BaCu2Ge2 (I4/mmm) was studied in r2SCAN meta-GGA, where its calculated bandgap equals 0.00 eV. K1 Li1 S1 (P4/nmm) was studied in GW (G0W0@r²SCAN), where its calculated bandgap equals 5.17 eV. Within HSE06 hybrid DFT, I7 Na1 O18 (P3) is found to have a calculated bandgap of 4.00 eV. Within r2SCAN meta-GGA, MgMn3Te4 (P63/mmc) is found to have a calculated bandgap of 0.99 eV. Within HSE06 hybrid DFT, CsBiInF7 (Amm2) is found to have a calculated bandgap of 5.32 eV. Nb1 S4 (P-1) (nonmagnetic calculation) was studied in HSEsol, where its calculated bandgap equals 1.49 eV. Within r²SCAN+rVV10, Pd1 Te2 Tl2 (Pbam) is found to have a calculated bandgap of 0.00 eV. Rb2PtBr2Cl4 (I4/mmm) was studied in DFT (PBE), where its calculated bandgap equals 1.60 eV.